DFT results

C_i near the SiO<sub>2</sub>/4H-SiC interface on the polar c-plane faces (1.0 Å into the amorphous SiO2 from interface 1, the Si face, (0001), of 4H-SiC against SiO2, bonded to 1 H + 1 O + 1 Si at charge +2, bonded to 1 O + 3 Si at charge -2) was studied in r2SCAN meta-GGA (remark: one site in one model; one charge is only metastable; the defect moves or rebonds away from this site; the same calculation in HSE06 missed its lab check), where its transition level above valence band of 4H-SiC (+2/0) equals -0.17 eV, its transition level above valence band of 4H-SiC (+1/0) equals -0.46 eV and its transition level above valence band of 4H-SiC (0/-2) equals 3.47 eV. the conversion of adsorbed CH<sub>2</sub>C(N)CHO and adsorbed oxygen into adsorbed CH<sub>2</sub>C(N)CO and adsorbed OH on Cu(111) was studied in rev-vdW-DF2 (remark: this method missed its lab check), where its activation barrier from the separately adsorbed reactants equals 1.34 eV.